Calculated properties

Task: estimate the rev-vdW-DF2 result for the band of the Hf-Cl stretch of Cl bonded to Hf (the higher in wavenumber of 2 such; one mode per cell) at the reacting site after the step O-HfCl3* + N2H4 → O-HfCl2(NHNH2)* + HCl (earlier: HfCl4 binds at O-H and loses Cl as HCl) on α-cristobalite SiO2(101) surface with 4.9 single silanol groups per nm² (lateral cell size 1.6 nm²) (remark: not checked against measurements; the product may have lower forms; less sure, as it couples to atoms that were held).
Answer: IIR per cell (E ⊥ surface) 3.1 km/mol

Q: What does RPBE give for interstitial B at the coincidence interface of Si-terminated NiSi2(111) with O-terminated α-quartz SiO2(0001) (solute coverage 1 atom per 0.88 nm², 7:4 coincidence cell, 19.1° rotation, SiO2 strained 2.4% and 2.4%) (remark: the same calculation in r2SCAN missed its lab check; an idealized interface, with no sites tried inside the SiO2; the partner has distorted; may depend strongly on the coverage; the conductor would break within itself first; the bare oxygen-rich face may have a lower form)?
A: The change in ideal work of separation per segregant atom, Rice-Wang thermodynamic model, segregant on the NiSi2 fracture surface (negative if embrittling) is -0.59 eV.

Task: estimate the r2SCAN on r2SCAN+rVV10 geometries result for the reaction Si-C + CH3OH → Si-OCH3 + H-C of one molecule with one Si-C bond in hydrogenated amorphous silicon carbide (a-SiC:H, 42 at.% H, Si40C44H60 cell) (at one 1.88 Å bond picked as typical, with the attacked Si bonded to 3 C and 1 Si, and the leaving C to 2 H and 2 Si at angles of 101°, 113° and 116° to the bond) (remark: barely checked against measurements; the glass is a bond-switching model; probably about 0.2 eV too low, to judge by coupled cluster on molecules).
Answer: transition-state energy relative to the gas-phase molecule and pristine glass 3.31 eV and activation energy relative to the molecule's lowest-energy state next to the bond 2.95 eV

Task: estimate the HSE06 result for substitutional Zn on an Hf site near the amorphous HfO2/amorphous InGaZnO4 interface (d = 5.5 Å from interface 2 into a-HfO2, local coordination 7 × O) (remark: one site in one model; a metastable level; this method missed its lab check).
Answer: (-1/-2) charge transition level above the a-InGaZnO4 VBM 1.35 eV, conduction band minimum of amorphous InGaZnO4 minus the (-1/-2) charge transition level 1.28 eV, (-1/-2) charge transition level above the a-HfO2 VBM 0.96 eV and conduction band minimum of amorphous HfO2 minus the (-1/-2) charge transition level 4.59 eV

Q: What does RPBE on r2SCAN geometries give for Os_i in nickel disilicide (Fm-3m, #225) (remark: not checked against measurements; it pushes an atom of Ni off its site)?
A: The solution energy of Os relative to bulk Os is 0.64 eV.

Task: estimate the optB88-vdW//rev-vdW-DF2 result for the elementary step CH3O* + * → HCHO* + H* on Ir(100) (remark: not checked against measurements).
Answer: reaction energy at infinite separation of the adsorbed species -0.21 eV

Q: What does r2SCAN+rVV10 give for H_Se in rhombohedral bismuth selenide (R-3m, #166) (6c site, 3-fold coordinated by bismuth, average site–Bi distance 2.85 Å)?
A: The nearest-neighbor H-Bi distance (charge state +1) is 2.11 Å and the Δr(H) from the lattice site, q = +1 is 1.07 Å.

Q: What does HSE06 ΔSCF give for an O atom (bonded to 1 Si at 1.61 Å and 1 Zr at 1.94 Å with an angle of 136°; 2.8 Å from the defect's centre; 0.4 Å into the amorphous SiO2 from the interface) at an O vacancy (charge 0; 0.3 Å into the amorphous Hf0.5Zr0.5O2 from the interface) in a stack of a-Hf0.5Zr0.5O2/a-SiO2 stack (remark: atoms' shifts narrowly missed their lab check; one small model of the interface)?
A: The O 1s binding energy shift with respect to the same atom without the defect is -0.14 eV.